First-principles data

crystal	symmetry	method	remark	result
Cu6InSn	P-6m2	DFT-PBEsol	-	density of states within about 0.2 eV of the Fermi energy 0.308 states/eV per atom; G_Hill 42.57 GPa; VRH-averaged elastic modulus E 114.9 GPa; elastic tensor component C11 161.9 GPa; elastic tensor component C12 98.76 GPa; elastic tensor component C13 104.8 GPa
intermetallic IrCo3	C2/m	DFT-r2SCAN	doubtful	density of states within about 0.2 eV of the Fermi energy 0.879 states/eV per atom
HfTa3CN2	Imm2	DFT-PBEsol	-	density of states within about 0.2 eV of the Fermi energy 0.412 states/eV per atom
intermetallic Pt4Cu2InGa	I4/mmm	LAK	-	density of states within about 0.2 eV of the Fermi energy 0.242 states/eV per atom